e + SnF₂Cl → Cl + SnF₂+ + 2e (dissociative ionization, gas phase); r²SCAN-D4//ωB97X-D3(BJ) (remark: not checked against measurements); thermodynamic threshold (T = 0 K): 12.66 eV
gas-phase dissociative electron attachment e⁻ + AlHMe → AlH + CH3⁻; PBE0-D3(BJ)//ωB97X-D3(BJ) (remark: not checked against measurements); thermodynamic threshold (T = 0 K): 2.14 eV
tetrahydrofuran adsorbed on α-cristobalite SiO2(101) with 4.9 single silanols per nm², molecularly adsorbed at 0.61 per nm²; r²SCAN+rVV10; surface deformation energy: 0.16 eV; adsorbate strain energy (distortion/interaction analysis): 0.01 eV; interaction energy of the deformed adsorbate and surface: -0.99 eV; non-local van der Waals contribution to the adsorption energy: -0.26 eV
gas-phase reaction PH2(NEt2) → PH3 + EtN=CHMe; ωB97M-V//PBE0-D3(BJ) (remark: not checked against measurements); single-step enthalpy barrier at 298 K: 331.4 kJ mol⁻¹; one-step Gibbs energy of the transition state relative to the reactants at 298 K and 1 bar: 330 kJ mol⁻¹; one-step Gibbs energy of the transition state relative to the reactants at 500 K and 1 bar: 329 kJ mol⁻¹; one-step Gibbs energy of the transition state relative to the reactants at 700 K and 1 bar: 328 kJ mol⁻¹
MoOBr₂(ads) → MoOBr(ads) + Br(ads) on hexagonal MoSi₂(10-11) (Si termination); harmonic transition-state theory on rev-vdW-DF2 (remark: this method missed its lab check on barriers; the surface itself rearranges); base-10 logarithm of the per-site reverse rate constant in s⁻¹ at 300 °C and unit coverages: 6.0
clean Pt(111), MoO2Cl2 adsorbed on a full inhibitor layer of butanethiol (bound by BuSH → C4H9S* + ½ H2; 5.4 per nm²), 1.67 nm² of surface per supercell; rev-vdW-DF2//r²SCAN+rVV10 (remark: not checked against measurements); E_ads of the molecule (negative = bound): -0.51 eV
one N atom replacing one O atom in a-InGaZnO₄ cooled at a rate of 3 K ps⁻¹, oxygen site, original nearest neighbors: Zn 1.97 Å, In 2.10 Å, In 2.27 Å, In 2.45 Å; HSE06 (relaxed in HSE06) (remark: a learned potential made the glass; not checked against measurements, and a related check on crystals missed; one site in one model); O vacancy filling energy relative to ½N₂ (q = 0 empty, q = -1 filled, E_F at the CBM, negative if exothermic): 0.49 eV; O vacancy filling energy relative to ½N₂ (q = +2 empty, q = -1 filled, E_F at the CBM, negative if exothermic): 0.47 eV
gas-phase dissociative electron attachment e⁻ + Zn(NEtMe)2 → Zn(NEtMe) + NEtMe⁻; PBE0-D3(BJ)//ωB97X-D3(BJ) (remark: not checked against measurements); thermodynamic threshold (T = 0 K): 2.41 eV